r²SCAN predicts that columbite-type MgV2O6 (space group Pbcn) (at 600 K) has a median mean free path of heat carriers of 6.8 nm, a median group velocity of heat-carrying phonons of 3.6 km/s and a median phonon scattering time for heat-carrying modes of 1.7 ps.

r2SCAN+rVV10 predicts that MnSr$_2$As$_2$ (space group Ibam) (T = 300 K) has a median mean free path of heat carriers of 25 nm, a median group velocity of heat-carrying phonons of 2.2 km/s and a median phonon scattering time for heat-carrying modes of 10 ps.

r2SCAN+U gives GaCoLa$_2$O$_6$ (space group R$\bar{3}$) (T = 600 K) a median mean free path of heat carriers of 1.4 nm, a median group velocity of heat-carrying phonons of 2.5 km/s and a median phonon scattering time for heat-carrying modes of 0.75 ps.

r²SCAN predicts that L21 GaTaNi$_2$ (T = 300 K) has a median mean free path of heat carriers of 3.2 nm, a median group velocity of heat-carrying phonons of 2.4 km/s and a median phonon scattering time for heat-carrying modes of 1.5 ps.

r²SCAN predicts that MgAs$_4$ (space group P4$_1$2$_1$2) (T = 300 K) has a median mean free path of heat carriers of 43 nm, a median group velocity of heat-carrying phonons of 2.1 km/s and a median phonon scattering time for heat-carrying modes of 21 ps.

r2SCAN+U gives low-temperature 2H-barium manganite (T = 300 K) a median mean free path of heat carriers of 31 nm, a median group velocity of heat-carrying phonons of 6.7 km/s and a median phonon scattering time for heat-carrying modes of 4.2 ps.

r²SCAN gives BaCuO5Pr2 (space group #127) (at T = 300 K) a median mean free path of heat carriers of 14 nm, a median group velocity of heat-carrying phonons of 2.5 km/s and a median phonon scattering time for heat-carrying modes of 6.4 ps.

r2SCAN+rVV10 predicts that As2Te5 (space group C2/m) (at 600 K) has a median mean free path of heat carriers of 3.8 nm, a median group velocity of heat-carrying phonons of 1.4 km/s and a median phonon scattering time for heat-carrying modes of 3.3 ps.

r²SCAN gives InO6RhSr3 (space group #167) (at T = 600 K) a median mean free path of heat carriers of 13 nm, a median group velocity of heat-carrying phonons of 3.0 km/s and a median phonon scattering time for heat-carrying modes of 3.4 ps.

r²SCAN predicts that Ba2AgPtO6 (space group I4/m) (at 300 K) has a median mean free path of heat carriers of 11 nm, a median group velocity of heat-carrying phonons of 2.0 km/s and a median phonon scattering time for heat-carrying modes of 5.1 ps.

r2SCAN+rVV10 gives Ba$_3$Te$_2$Se (space group P$\bar{3}$m1) (T = 600 K) a median mean free path of heat carriers of 13 nm, a median group velocity of heat-carrying phonons of 1.6 km/s and a median phonon scattering time for heat-carrying modes of 7.2 ps.

r²SCAN gives BiGaNi$_2$Ti$_2$ (space group I$\bar{4}$2d) (T = 300 K) a median mean free path of heat carriers of 92 nm, a median group velocity of heat-carrying phonons of 2.8 km/s and a median phonon scattering time for heat-carrying modes of 26 ps.

r2SCAN+rVV10 gives LaTeCl (space group P4/nmm) (T = 600 K) a median mean free path of heat carriers of 6.3 nm, a median group velocity of heat-carrying phonons of 2.2 km/s and a median phonon scattering time for heat-carrying modes of 3.3 ps.

r2SCAN+U predicts that CoZnP$_2$O$_7$ (space group P2$_1$/c) (T = 600 K) has a median mean free path of heat carriers of 11 nm, a median group velocity of heat-carrying phonons of 3.2 km/s and a median phonon scattering time for heat-carrying modes of 3.0 ps.

r²SCAN gives Ta$_3$LuO$_9$ (space group Pnma) (T = 600 K) a median mean free path of heat carriers of 9.6 nm, a median group velocity of heat-carrying phonons of 2.5 km/s and a median phonon scattering time for heat-carrying modes of 3.2 ps.

r2SCAN+rVV10 predicts that MgCaSrP$_2$ (space group Cmc2$_1$) (T = 300 K) has a median mean free path of heat carriers of 36 nm, a median group velocity of heat-carrying phonons of 3.0 km/s and a median phonon scattering time for heat-carrying modes of 11 ps.

r2SCAN+U gives CrInMgO$_4$ (space group P4$_1$22) (T = 300 K) a median mean free path of heat carriers of 150 nm, a median group velocity of heat-carrying phonons of 3.7 km/s and a median phonon scattering time for heat-carrying modes of 36 ps.

r2SCAN+U gives TiCrAsO$_6$ (space group P$\bar{3}$1c) (T = 600 K) a median mean free path of heat carriers of 26 nm, a median group velocity of heat-carrying phonons of 4.4 km/s and a median phonon scattering time for heat-carrying modes of 4.6 ps.

r2SCAN+U predicts that Cr$_3$CoY$_4$O$_{12}$ (space group P$\bar{1}$) (T = 300 K) has a median mean free path of heat carriers of 72 nm, a median group velocity of heat-carrying phonons of 3.9 km/s and a median phonon scattering time for heat-carrying modes of 15 ps.

r²SCAN predicts that CrMg$_6$S$_8$ (space group Fm$\bar{3}$m) (T = 300 K) has a median mean free path of heat carriers of 13 nm, a median group velocity of heat-carrying phonons of 3.0 km/s and a median phonon scattering time for heat-carrying modes of 3.8 ps.

r²SCAN predicts that ZrLa$_2$CaO$_6$ (space group R3) (T = 600 K) has a median mean free path of heat carriers of 40 nm, a median group velocity of heat-carrying phonons of 3.0 km/s and a median phonon scattering time for heat-carrying modes of 11 ps.

r²SCAN predicts that BaZn$_2$As$_2$O$_8$ (space group R$\bar{3}$) (T = 300 K) has a median mean free path of heat carriers of 14 nm, a median group velocity of heat-carrying phonons of 2.4 km/s and a median phonon scattering time for heat-carrying modes of 6.1 ps.

r²SCAN gives barium gallate (BaGa$_2$O$_4$) (space group Ama2) (T = 300 K) a median mean free path of heat carriers of 2.3 nm, a median group velocity of heat-carrying phonons of 2.0 km/s and a median phonon scattering time for heat-carrying modes of 1.4 ps.

r²SCAN gives CuPtPS2 (space group Cmc21) (at 300 K) a median mean free path of heat carriers of 130 nm, a median group velocity of heat-carrying phonons of 2.7 km/s and a median phonon scattering time for heat-carrying modes of 43 ps.